LAK with a full core hole on r²SCAN geometries run on In-Ga-Zn oxide (amorphous, 1:1:4 metal atomic ratio), O atom (neighbours Ga at 1.84 Å (which has 4 O), Zn at 1.92 Å (5 O), Zn at 1.95 Å (4 O)), defect-free, quenched sample 3, 1 eV broadening, energy scale calibrated to ZnO's measured peak (remark: not checked against measurements; a learned potential made the glass) finished: peak cross-section of the O K-edge absorption (1st of 3 peaks) = 0.90 Mb, peak cross-section of the O K-edge absorption (2nd of 3 peaks) = 0.81 Mb, peak cross-section of the O K-edge absorption (3rd of 3 peaks) = 0.43 Mb
LAK with a full core hole on r²SCAN geometries run on In-Ga-Zn oxide (amorphous, 1:3:2 metal atomic ratio), O atom (neighbours Ga at 1.83 Å (which has 4 O), Ga at 1.87 Å (4 O), In at 2.30 Å (6 O)), defect-free, quenched sample 3, 1 eV broadening, energy scale calibrated to ZnO's measured peak (remark: not checked against measurements; a learned potential made the glass) finished: peak cross-section of the O K-edge absorption (1st of 3 peaks) = 1.09 Mb, peak cross-section of the O K-edge absorption (2nd of 3 peaks) = 1.07 Mb, peak cross-section of the O K-edge absorption (3rd of 3 peaks) = 0.62 Mb
LAK with a full core hole on r²SCAN geometries run on In-Ga-Zn oxide (amorphous, 1:2:1 metal atomic ratio), O atom (of a hydroxyl; neighbours Ga at 1.92 Å (which has 4 O), Ga at 1.99 Å (5 O); H at 0.981 Å; 0.98 Å from the defect) at interstitial H (charge +1; as a hydroxyl; nearest metals Ga at 2.4 Å, Ga at 2.4 Å, Ga at 2.7 Å, Ga at 2.8 Å and Ga at 3.2 Å), 1 eV broadening, energy scale calibrated to ZnO's measured peak (remark: not checked against measurements; a learned potential made the glass; includes a lasting rearrangement of the glass) finished: peak cross-section of the O K-edge absorption (1st of 2 peaks) = 1.39 Mb, peak cross-section of the O K-edge absorption (2nd of 2 peaks) = 1.05 Mb
r²SCAN with a full core hole run on a-In-Zn-O (cation ratio In:Zn = 1:3), O atom (neighbours Zn at 1.95 Å (which has 4 O), Zn at 2.01 Å (4 O), Zn at 2.01 Å (3 O), In at 2.08 Å (5 O); 2.77 Å from the defect) at an O vacancy (charge 0; the missing O was bonded to 1 In and 3 Zn; nearest metals Zn at 1.6 Å, Zn at 1.8 Å, In at 1.9 Å, Zn at 3.1 Å and Zn at 3.2 Å), 1 eV broadening, energy scale calibrated to ZnO's measured peak (remark: not checked against measurements; a learned potential made the glass; it may ionize in a larger cell) finished: peak cross-section of the O K-edge absorption (1st of 4 peaks) = 0.87 Mb, peak cross-section of the O K-edge absorption (2nd of 4 peaks) = 0.92 Mb, peak cross-section of the O K-edge absorption (3rd of 4 peaks) = 0.44 Mb, peak cross-section of the O K-edge absorption (4th of 4 peaks) = 0.51 Mb
r²SCAN with half a core hole run on melt-quenched amorphous InGaZnO4 (quench rate 3 K/ps), O atom (neighbours Zn at 1.87 Å (which has 4 O), Zn at 1.93 Å (4 O), In at 2.07 Å (5 O)), defect-free, quenched sample 1, 1 eV broadening, energy scale calibrated to ZnO's measured peak (remark: not checked against measurements; a learned potential made the glass) finished: peak cross-section of the O K-edge absorption (1st of 3 peaks) = 0.77 Mb, peak cross-section of the O K-edge absorption (2nd of 3 peaks) = 0.95 Mb, peak cross-section of the O K-edge absorption (3rd of 3 peaks) = 1.04 Mb
r²SCAN with a full core hole run on amorphous In-Zn oxide (In:Zn = 1:1), O atom (neighbours Zn at 1.96 Å (which has 4 O), Zn at 2.02 Å (4 O), In at 2.26 Å (5 O), In at 2.27 Å (6 O); 2.52 Å from the defect) at an O vacancy (charge +2; the missing O was bonded to 2 In and 1 Zn; nearest metals In at 2.1 Å, Zn at 2.2 Å, In at 2.3 Å, Zn at 2.9 Å and In at 2.9 Å), 1 eV broadening, energy scale calibrated to ZnO's measured peak (remark: not checked against measurements; a learned potential made the glass) finished: peak cross-section of the O K-edge absorption (1st of 3 peaks) = 1.02 Mb, peak cross-section of the O K-edge absorption (2nd of 3 peaks) = 0.91 Mb, peak cross-section of the O K-edge absorption (3rd of 3 peaks) = 0.40 Mb
r²SCAN with a full core hole run on In-Ga-Zn oxide (amorphous, 1:3:6 metal atomic ratio), O atom (neighbours Ga at 1.88 Å (which has 4 O), Zn at 2.01 Å (4 O), Zn at 2.02 Å (4 O), Ga at 2.10 Å (5 O)), defect-free, quenched sample 2, 1 eV broadening, energy scale calibrated to ZnO's measured peak (remark: not checked against measurements; a learned potential made the glass) finished: peak cross-section of the O K-edge absorption (1st of 2 peaks) = 1.13 Mb, peak cross-section of the O K-edge absorption (2nd of 2 peaks) = 0.97 Mb
r²SCAN with half a core hole run on a-In-Ga-O (cation ratio In:Ga = 3:1), O atom (neighbours In at 2.14 Å (which has 5 O), In at 2.18 Å (6 O), In at 2.29 Å (4 O), In at 2.34 Å (6 O); 2.76 Å from the defect) at an O vacancy (charge 0; the missing O was bonded to 3 In; nearest metals In at 1.7 Å, In at 2.0 Å, In at 2.1 Å, In at 3.7 Å and In at 3.7 Å), 1 eV broadening, energy scale calibrated to ZnO's measured peak (remark: not checked against measurements; a learned potential made the glass; the structure isn't a minimum in HSE06; it may ionize in a larger cell) finished: peak cross-section of the O K-edge absorption (1st of 3 peaks) = 1.21 Mb, peak cross-section of the O K-edge absorption (2nd of 3 peaks) = 0.94 Mb, peak cross-section of the O K-edge absorption (3rd of 3 peaks) = 0.88 Mb